Computed values

We ran optB88-vdW//r2SCAN+rVV10 on the reaction Mo(cht)(CO)3 → Mo(cht)(CO)3* (between the inhibitors; Mo(cht)(CO)3 = tricarbonyl(cycloheptatriene)molybdenum) at a full inhibitor layer of (dimethylamino)trimethylsilane (bound by SiMe3(NMe2) → SiC5H14N* + ½ H2; 2.0 per nm²) on clean Mo(110) (1.54 nm² cell) (remark: not checked against measurements; the inhibitors move aside, over an unknown barrier; the top may be a constrained point on the way into the layer) and found that its transition-state energy relative to the separated reactants is -0.18 eV and its surface reaction barrier starting from the adsorbed state is 0.56 eV.
When the reaction WO2(OH)2(g) + e⁻ → WO(OH)2⁺(g) + O(g) + 2e⁻ is calculated with B2GP-PLYP-D3(BJ)//ωB97X-D3(BJ) (remark: not checked against measurements), the thermodynamic energy threshold E_thr at 0 K is 14.97 eV.
We ran RPBE//r2SCAN+rVV10 on the reaction InCl2* + F* + HCl(g) → InCl3* + HF(g) at a top In atom (originally bonded to 6 F) on InF3(01-12) slab (1.17 nm² cell) (remark: not checked against measurements; a state may be metastable) and found that its ΔE_rxn for the ligand-uptake step is 0.27 eV.
We ran rev-vdW-DF2 on monolayer ZrSe2 on a polar monolayer of α-In2Se3-type Ga2Se3 (1×1 on 1×1 cells, the polar layer strained to fit, the polar layer's dipole away from ZrSe2, which lies on its sixfold side) (remark: not checked against measurements) and found that its VBM energy with the top-side vacuum level set to zero is -5.765 eV and its EC − E_vac,top is -5.392 eV.